Computed values

| Formula | Symmetry | Case | Theory | Remark | Net spin moment of the cell [μB] | Largest spin moment on one atom [μB] |
|---|---|---|---|---|---|---|
| InAl$_2$N$_3$ | Cm | neutral vacant In site (site 2 of 2), 36-atom supercell | DFT-PBE | doubtful: the moment doesn't fit the electron count, so bands are partly filled on this k-mesh | 2.078 | 0.470 |